Computed values

DFT-r2SCAN gives the (101) surface of BaCaPb in #129 (d_slab = 4.4 Å) a calculated electronic band gap of 0.40 eV.
DFT-HSE06 predicts that the (110) surface of GaGe2Ir in #63 (d_slab = 7.1 Å) has a calculated electronic band gap of 0.00 eV.
DFT-r2SCAN gives the (11-20) surface of MgNi4P2 in R-3m (9.4 Å film) a calculated electronic band gap of 0.00 eV.
DFT-HSE06 predicts that the (010) surface of Ag2InSr2 in #15 (d_slab = 9.1 Å) has a calculated electronic band gap of 0.00 eV.